Calculated properties

Compound; Symmetry; Case; Method; Remark; ΔEf [eV]
PtSe; P42/m; neutral Pt interstitial, 32-atom cell, Pt-rich; WC; doubtful: it includes the strain energy of another functional's geometry; 2.79
InAl7P6As2; Cm; neutral In-on-Al antisite (site 2 of 7), 32-atom cell, from the pure elements; vdW-DF-C09; doubtful: it includes the strain energy of another functional's geometry; 0.92